Simulation summary

Calculations on the V_N⁰ defect (next to 6 Ti) in rhombohedral zirconium titanium chromium nitride Zr2Ti2CrN5 (R3m) (40-atom cell, from the pure elements) with SevenNet-l3i5 (machine-learned potential) yield a formation enthalpy of 2.7 eV.
With HISS, we obtain for the (10-10) surface of Zr2Ni4ZnAl (P-3m1) (7.0 Å film) (remark: doubtful: it includes the strain energy of another functional's geometry) a surface formation energy of 2.4 J/m².
Calculations on the V_Bi⁰ defect in tetragonal MgAu2Bi intermetallic (P4/mmm) (32-atom cell, from the pure elements) with MS0 (remark: doubtful: it includes the strain energy of another functional's geometry) yield a formation enthalpy of 0.5 eV.
Calculations on orthorhombic CoPt3Ni3 intermetallic (Imm2) with PBEsol yield a mean atomic volume of 13 Å3/atom.
With HISS, we obtain for the (100) surface of tetragonal Mn3Ni intermetallic (I4/mmm) (3.5 Å film) an electron work function of 3.6 eV.
With HSE06, we obtain for the V_Ni⁰ defect (site 3 of 3) in monoclinic Co3Ni5 intermetallic (P2/m) (32-atom cell, Ni-rich) (remark: doubtful: it includes the strain energy of another functional's geometry) a formation enthalpy of 1.2 eV.
With r2SCAN+D4, we obtain for antifluorite potassium polonide(111) surface (4.8 Å film) (remark: doubtful: it includes the strain energy of another functional's geometry) a surface formation energy of 0.2 J/m².
With PET-MAD-S 1.6 (machine-learned potential), we obtain for rhombohedral barium copper phosphide BaCu4P2 (R-3m) a bulk modulus of 86 GPa.
Calculations on the V_Al⁰ defect (site 2 of 3) in orthorhombic Ti2Cu3Al3 intermetallic (Pmmm) (32-atom cell, from the pure elements) with HSE06 (remark: doubtful: it includes the strain energy of another functional's geometry) yield a formation enthalpy of 2.5 eV.
With r2SCAN, we obtain for tetragonal LaYMg6 intermetallic (P4/mmm) an enthalpy of formation of -0.1 eV per atom.
Calculations on the V_Se⁰ defect (site 3 of 4) in monoclinic ordered Cd0.75Hg0.25Se (Pm) (32-atom cell) with r2SCAN yield an avg. 1NN radial relaxation around the defect (+ outward, − inward) of -0.064 Å and a largest atomic shift in the host crystal of 0.838 Å.
Calculations on rhombohedral nickel gold antimonide Ni3AuSb8(0001) surface (R-3) (7.3 Å film) with BEEF-vdW yield a computed electronic band gap of 0.0 eV.
Calculations on orthorhombic cobalt chromium phosphide CoCrP2(110) surface (Pmc2_1) (8.2 Å film) with r2SCAN yield an electron work function of 5.3 eV.
Calculations on Li3Ta3O8N (P1) (middle pair) with r2SCAN+D3(BJ)-ATM (remark: doubtful: the reference from which the result counts may be unsound) yield a pairwise interaction energy ΔE_int (positive = repulsive) of -0.952 eV.
Calculations on MoO2Cl2 (Cc) with r2SCAN+rVV10 (remark: doubtful) yield an electron effective mass of 1.36 m_0.
When undoped ZnO (phase not stated) is measured, the band gap is 3.2 eV (near room temperature). With r2SCAN+D3(BJ), we obtain for the V_Zn⁰ defect (site 3 of 3) in rhombohedral zinc oxide (ZnO) (R3m) (24-atom cell) a computed largest Eg near the Fermi energy of 1.321 eV and a computed E_gap (HOMO-LUMO) of 0.000 eV.